Simulation summary

Compound	System	Method	Remark	Result
gaseous LaCl2(OSiMe3)	name: dichloro(trimethylsiloxo)lanthanum	ωB97M-V//ωB97X-D3(BJ)	-	cation relaxation energy (E_relaxed − E_neutral geometry) -1.03 eV; ΔE for anion relaxation from the neutral equilibrium structure -0.11 eV
gaseous MgCp2(NH3)	name: amminebis(cyclopentadienyl)magnesium	ωB97M-V//ωB97X-D3(BJ)	-	cation relaxation energy (E_relaxed − E_neutral geometry) -0.35 eV
gaseous CoCp(CO)(SMe2)	name: carbonyl(cyclopentadienyl)(dimethyl sulfide)cobalt	ωB97M-V//ωB97X-D3(BJ)	a ground state's spin is unsure	cation relaxation energy (E_relaxed − E_neutral geometry) -0.38 eV
gaseous Mo(vtms)(CO)4	name: tetracarbonyl(vinyltrimethylsilane)molybdenum	ωB97M-V//ωB97X-D3(BJ)	a structure keeps a stray imaginary mode	cation relaxation energy (E_relaxed − E_neutral geometry) -0.36 eV; ΔE for anion relaxation from the neutral equilibrium structure -0.77 eV
gaseous Pt(CO)3(PMe3)	name: tricarbonyl(trimethylphosphine)platinum	ωB97M-V//ωB97X-D3(BJ)	-	cation relaxation energy (E_relaxed − E_neutral geometry) -0.66 eV
gaseous La(NH2)(OEt)2	name: amidodiethoxolanthanum	ωB97M-V//ωB97X-D3(BJ)	-	cation relaxation energy (E_relaxed − E_neutral geometry) -0.92 eV; ΔE for anion relaxation from the neutral equilibrium structure -0.06 eV
gaseous Hf(iPr)(NMe2)3	name: tris(dimethylamido)(isopropyl)hafnium	ωB97M-V//ωB97X-D3(BJ)	-	cation relaxation energy (E_relaxed − E_neutral geometry) -0.78 eV
gaseous Cu(nacnac)(SMe2)	name: (dimethyl sulfide)(N,N'-dimethyl-2,4-pentanediiminato)copper	ωB97M-V//ωB97X-D3(BJ)	-	cation relaxation energy (E_relaxed − E_neutral geometry) -0.12 eV